RhPt in P4/nmm, neutral Rh vacancy, 32-atom cell, Rh-rich
functional: PET-OMat-S (machine-learned potential)
formation energy: 1.35 eV

V<sub>2</sub>MoCr in Fm-3m, neutral vanadium-on-molybdenum antisite, 32-atom cell, from the pure elements
functional: HSE06 hybrid DFT
remark: doubtful: it includes the strain energy of another functional's geometry
formation energy: 0.26 eV